{"formula": "hexagonal La2O3", "sg": "P-3m1", "case": "Zn_La center, charge 0, spin 1/2, about Cs symmetry, nucleus: La with 7 O at 2.34 to 2.80 Å, 2.8 Å from the atom with the most spin, mean of 2 alike", "xc": "DD-PBE0 on HSE06 geometries", "remark": "a lower, rearranged state exists; the isotropic part lacks core polarization", "isotropic ¹³⁹La hyperfine coupling a [MHz]": -10.5, "axial ¹³⁹La hyperfine coupling b (A∥ = a + 2b) [MHz]": -1.02}